Calculated properties

1. M-yttrium tantalate, C incorporated on the O sublattice (3-fold site), C doping level: 12.5%: PBEsol net spin moment of the cell 2 μB
2. monoclinic Ti2ZrMoSe8 (space group C2/m): r²SCAN (remark: doubtful: it includes the strain energy of another functional's geometry) formation energy -1.14 eV/atom